DFT results

When SnPd₅Mg₂ (Pbam, #55) is calculated with r2SCAN, the E_form is -0.67 eV atom⁻¹. When the (10-2) surface of Gd3BiO3 (C2/m) is calculated with r2SCAN, the surface energy σ is 0.76 J m⁻². When ZnCd₂Hg₂Te₅ (Cm, #8) is calculated with r²SCAN+rVV10, the E_form is -0.37 eV atom⁻¹. When Lu₂Ba₃O₆ (I4/mmm, #139) is calculated with an optimally tuned hybrid with spin-orbit coupling, the computed VBM–CBM gap is 4.67 eV. We ran r2SCAN on Sc₅As₂Se (Pnma, #62) and found that its E_form is -1.27 eV atom⁻¹. We ran r2SCAN on Zr₅U₃N₈ (R3̄m, #166) and found that its ρ is 10.26 g/cm^3, its energy relative to competing phases is 26 meV per atom, its cohesion energy is 7.00 eV atom⁻¹ and its electronic DOS g(E_F) is 0.54 per eV per atom. We ran HSE06 on PtAg₂F₆ (R3̄, #148) and found that its computed smallest direct gap is 4.30 eV. We ran r2SCAN on Nᵢ in Ni₆NbSc (P6₃/mmc, #194) and found that its binding energy of a single interstitial N atom is -0.36 eV, its relaxation volume Ω_rel of an interstitial nitrogen atom is 9.5 Å3 and its change in total magnetization of the cell upon insertion of one N atom is 0.00 Bohr magnetons.